DFT results

NbSeS (space group R3m); HSE06; calculated Eg^dir 0.70 eV
Tl2MnZr2Se6 (space group C2/m); HSE06; calculated Eg^dir 1.36 eV; calculated E_gap with SO coupling 1.21 eV
ZnSiN2 (space group I-42d); HSE06; calculated Eg^dir 4.76 eV; calculated E_gap with SO coupling 4.58 eV
C₁₁H₁₂ClNO₃ (space group P-1); HSE06; calculated Eg^dir 3.61 eV; calculated E_gap with SO coupling 3.55 eV
SnCd₂S₄ (space group I-4); HSE06; calculated Eg^dir 2.40 eV; calculated E_gap with SO coupling 2.37 eV; calculated smallest same-k valence-to-conduction gap with SOC 2.37 eV
PaY₂Cs₂Se₆ (space group C2/m); HSE06; calculated Eg^dir 2.11 eV
Cs2AuBrF8 (space group Immm); HSE06; calculated Eg^dir 4.25 eV; calculated E_gap with SO coupling 4.33 eV; calculated smallest same-k valence-to-conduction gap with SOC 4.33 eV
K3PrPm2O6 (space group C2/m); HSE06 (remark: 4f levels left out); calculated Eg^dir 5.24 eV
IrPSeS₃ (space group C2/m); HSE06; calculated Eg^dir 2.47 eV; calculated E_gap with SO coupling 2.34 eV; calculated smallest same-k valence-to-conduction gap with SOC 2.43 eV
PuMn₃Ba₄O₁₂ (space group C2/m); HSE06; calculated Eg^dir 2.77 eV
PbAgNa₂Cl₈ (space group P-1); HSE06; calculated Eg^dir 1.69 eV; calculated E_gap with SO coupling 1.65 eV
C14H17ClO3S (space group P21); HSE06; calculated Eg^dir 4.96 eV; calculated E_gap with SO coupling 4.89 eV
AgLaCaSe₂S (space group Cmcm); r2SCAN+rVV10; calculated Eg^dir 2.07 eV
SnS (space group Cmc2₁); HSE06; calculated Eg^dir 1.58 eV; calculated E_gap with SO coupling 1.38 eV; calculated smallest same-k valence-to-conduction gap with SOC 1.55 eV [measured: SnS (orthorhombic, Pnma): smallest direct gap 1.3 eV (bulk); SnS (α, herzenbergite): band gap 1.1 eV (bulk)]
V₅CdTl₄O₁₅Cl (space group P4); r2SCAN; calculated Eg^dir 2.02 eV; calculated E_gap with SO coupling 2.00 eV
USr₂KSe₅ (space group Immm); HSE06; calculated Eg^dir 1.46 eV
Cr₃Tl₂O₁₂ (space group Pbcn); HSE06; calculated Eg^dir 3.12 eV; calculated E_gap with SO coupling 3.12 eV; calculated smallest same-k valence-to-conduction gap with SOC 3.12 eV
PaHSBr (space group R3m); HSE06; calculated Eg^dir 2.25 eV
NpAlAcO₆ (space group P312); HSE06; calculated Eg^dir 3.69 eV
DyEr2In3Te6 (space group C2/m); HSE06 (remark: 4f levels left out); calculated Eg^dir 0.84 eV
BiY₆O₁₂ (space group R-3); HSE06; calculated Eg^dir 1.52 eV
Lu(CH3ON)2(HCO2)3 (space group C2); r2SCAN; calculated Eg^dir 5.15 eV
Rh₂CaO₄ (space group Fd-3m); HSE06; calculated Eg^dir 3.31 eV; calculated E_gap with SO coupling 3.11 eV
SrMo₃O₁₄P₂ (space group P2₁/m); HSE06; calculated Eg^dir 2.26 eV
Hf2RuPdSb2 (space group I-42d); HSE06; calculated Eg^dir 1.45 eV; calculated E_gap with SO coupling 1.12 eV; calculated smallest same-k valence-to-conduction gap with SOC 1.42 eV
Bi₄AgF₁₃ (space group I-4); GW (G0W0@r2SCAN); calculated Eg^dir 7.06 eV; Z factor at the valence band edge 0.79; quasiparticle residue at the bottom of the conduction band 0.84; calculated E_gap with SO coupling 6.14 eV; calculated smallest same-k valence-to-conduction gap with SOC 6.20 eV
URb₂BrCl₆ (space group P1); HSE06; calculated Eg^dir 1.70 eV
TlSr2FeO5 (space group Cmc21); HSE06; calculated Eg^dir 2.72 eV; calculated E_gap with SO coupling 2.70 eV
Cr₄Ga₂O₉ (space group P-3c1); HSE06; calculated Eg^dir 4.34 eV
TiCrSe₃ (space group P2₁/m); HSE06; calculated Eg^dir 0.61 eV
HoKFr₂Cl₆ (space group Fm-3m); HSE06 (remark: 4f levels left out); calculated Eg^dir 6.41 eV; calculated E_gap with SO coupling 6.38 eV; calculated smallest same-k valence-to-conduction gap with SOC 6.38 eV
BiSr₃P (space group P2₁/c); HSE06; calculated Eg^dir 0.99 eV; calculated E_gap with SO coupling 0.64 eV; calculated smallest same-k valence-to-conduction gap with SOC 0.77 eV